a shorted capacitor of polar (Pca21) Hf0.5Zr0.5O2 (001) between Ti-ended TiN(111) electrodes, 8 cation planes thick, ordered alloy, rock-salt TiN strained to fit the film, single domain, polarization counted from cubic fluorite, with Ga in place of all the outermost cations and 1/2 O removed for each outermost cation at its top interface, polarized away from the top interface / LDA on r²SCAN+rVV10 geometries (remark: not checked against measurements; an interface reacted; the film became distorted at an interface) / electric field across the film thickness (negative when opposing the polarisation): -9.6 MV/cm
Mo/o-Hf0.5Zr0.5O2/Mo stack in short circuit ((001)-oriented Pca2_1 film, (110)-oriented metal), 8 cation planes thick, ordered alloy, bcc Mo strained to fit the film, abrupt single-domain model, polarization relative to cubic fluorite, Nb replacing the metal in the top electrode's first plane, P pointing away from the top interface / RPBE on r²SCAN+rVV10 geometries (remark: not checked against measurements) / electric field across the film thickness (negative when opposing the polarisation): 3.2 MV/cm
a shorted capacitor of wurtzite Al0.75Y0.25N (0001) between Ni(111) electrodes, 8 cation planes thick, ordered alloy with zigzag chains of the rarer cation, fcc Ni strained to fit the film, abrupt single-domain model / r²SCAN+rVV10 (remark: not checked against measurements) / electric field across the film thickness (negative when opposing the polarisation): 2.3 MV/cm
metal-ferroelectric-metal stack of (001)-oriented Pca2_1 Hf0.5Zr0.5O2 and Si-terminated CoSi2(001) at zero bias, 8 cation layers thick, ordered alloy, fluorite-type CoSi2 strained to match the film, abrupt interfaces, single domain, polarization referenced to cubic fluorite / PBEsol in Quantum ESPRESSO on r²SCAN+rVV10 geometries (remark: not checked against measurements; the electrode is strained by up to 5.1%) / electric field across the film thickness (negative when opposing the polarisation): -0.1 MV/cm
Pt(111)/Pca2_1-Hf0.5Zr0.5O2(111)/Pt(111) junction in short circuit, 6 cation planes thick, ordered alloy, fcc Pt strained to fit the film, abrupt single-domain model, polarization counted from cubic fluorite, with Nb in place of all the outermost cations and 1/2 O added for each outermost cation at its top interface, polarized away from the top interface / LDA on r²SCAN+rVV10 geometries (remark: not checked against measurements; an electrode reconstructed) / electric field across the film thickness (negative when opposing the polarisation): 2.6 MV/cm
(0001)-oriented wurtzite Al0.67Sc0.33N between short-circuited titanium-terminated TiN(111) electrodes, 8 cation planes thick, ordered alloy with zigzag chains of the rarer cation, rock-salt TiN strained to fit the film, single domain, with Si in place of all the outermost cations at its top interface, polarized away from the top interface / r²SCAN+rVV10 (remark: not checked against measurements; the electrode is strained by up to 5.6%; an interface reacted; carriers spilled into the film in r2SCAN+rVV10, so barriers and fields reflect a pinned band edge, not the interface) / electric field across the film thickness (negative when opposing the polarisation): 13.5 MV/cm
parallel-plate capacitor of wurtzite-type Al0.67Sc0.33N(0001) with both Mo(110) plates grounded, 8 cation planes thick, ordered alloy with zigzag chains of the rarer cation, bcc Mo strained to fit the film, abrupt single-domain model, with Al in place of the metal of the electrode's first plane at its top interface, polarized away from the top interface / LDA on r²SCAN+rVV10 geometries (remark: not checked against measurements; an electrode reconstructed) / electric field across the film thickness (negative when opposing the polarisation): 3.9 MV/cm
Ir(111)/Pca2_1-Hf0.5Zr0.5O2(111)/Ir(111) junction in short circuit, 6 cation planes thick, ordered alloy, fcc Ir strained to fit the film, abrupt single-domain model, polarization counted from cubic fluorite, with 1/2 H added for each outermost cation at its top interface, polarized away from the top interface / PBEsol on r²SCAN+rVV10 geometries (remark: not checked against measurements) / electric field across the film thickness (negative when opposing the polarisation): 0.6 MV/cm